| Formula | Symmetry | Case | Method | Remark | Result |
|---|---|---|---|---|---|
| monoclinic ZrTiO4 | C2/c, #15 | - | r²SCAN+rVV10 | - | net spin moment 0.00 μB per atom |
| orthorhombic InO | Pnnm, #58 | - | DFT-r2SCAN | - | average volume per atom 17.5 Å3/atom |
| monoclinic Bi(IO3)(SeO3) | P21/c, #14 | - | r²SCAN+rVV10 | - | net spin moment 0.00 μB per atom |
| rhombohedral SnGe4Se5 | R3m, #160 | - | DFT-HSE06 | - | computed energy gap 0.47 eV |
| tetragonal NaHg6Zn | I-42m, #121 | - | r²SCAN+rVV10, for the best-conducting or the mean polarisation | - | lowest plasmon energy (best-conducting or mean polarization) 6.88 eV |
| orthorhombic Na2ZnF4 | Pbam, #55 | (1 1 1) face | DFT-r2SCAN | - | ionization potential 6.94 eV |
| hexagonal CaPd5 | P6/mmm, #191 | - | anisotropic Eliashberg theory in r²SCAN | - | r2SCAN superconducting critical temperature from the anisotropic Eliashberg equations with any spin–orbit coupling (SOC) correction applied 0.5 K |
| rhombohedral Hf2ZrB2C2 | R3m, #160 | - | DFT-r2SCAN | - | average volume per atom 11.6 Å3/atom |
| orthorhombic Rb6In3As5 | Cmce, #64 | - | r²SCAN+rVV10 | - | K_0 22 GPa |
| tetragonal TiV3O | P4/nmm, #129 | (0 0 1) face | DFT-r2SCAN | - | E_surf 2.68 J/m^2 |
| orthorhombic GdMgRuB6 | Pbam, #55 | temperature: 300 | Boltzmann equation in r²SCAN | without scattering by spins | average lattice thermal conductivity at 300 K (r2SCAN) 31.4 W/m-K; lattice thermal conductivity along the least conductive direction at 300 K (BTE, r2SCAN) 26.79 W/m-K; lattice thermal conductivity anisotropy ratio κ_max/κ_min at 300 K (BTE, r2SCAN) 1.51 |
| orthorhombic Tl4Pb2Bi | Immm, #71 | - | DFT-r2SCAN | - | average volume per atom 31.0 Å3/atom |